Q: What does GGA-PBEsol give for WPbO5 [Pm]?
A: The hole mass (harmonic mean over directions) is 1.931 m_e.

Q: What does GGA-PBEsol give for SnHfSi2O8 [I-4m2]?
A: The hole mass (harmonic mean over directions) is 2.275 m_e.